Calculated properties

compound & space group & method & computed energy gap [eV] & experimental value \\
\hline
perovskite sodium metaantimonate & Pnma & HSE06@PBE & 2.8 & NaSbO3 (ilmenite, R-3): band gap 3.6 eV \\
Ti2NbC2N & I4mm & DFT-PBEsol & 0.0 & - \\